Simulation summary

GGA-PBEsol predicts that a film with its surfaces parallel to the (10-10) planes of Ir3Ti4 (about 13 Å thick, with Zr for the outermost Ti) has a work function of 3.5 eV.
r²SCAN gives the (10-10) surface plane of GaHf2N (P63/mmc) (11.0 Å film) a work function of 4.0 eV.
r²SCAN predicts that the (10-11) surface plane of Zr3Hf2N4 (P-3m1) (8.2 Å film) has a work function of 3.4 eV.
optB88-vdW predicts that the (0 1 0) surface plane of NbRbS3 (Cmc21) (12.2 Å film) (remark: doubtful) has a work function of 4.4 eV.
HSE06 gives the (1 1 0) surface plane of RhTa2Zr2 (I4/mmm) (9.4 Å film) a work function of 4.3 eV.
HSEsol predicts that the (11-20) surface plane of ordered Ba0.75Ca0.25 (P-6m2) (4.2 Å film) (remark: doubtful: a label or description may not fit the structure that was computed) has a work function of 2.4 eV.
HSE06 predicts that a film with its surfaces parallel to the (001) planes of Zr3As2 (about 10 Å thick, with Ta for the outermost Zr) has a work function of 4.1 eV.
AM05 gives the (001) surface of Au3Sn2Ge2 (C2/m) (12.5 Å film) a work function of 4.4 eV.